Calculated properties

WC gives MgW (Cmmm, #65) (-3% biaxial strain in the (010) plane) a calculated band gap of 0.00 eV.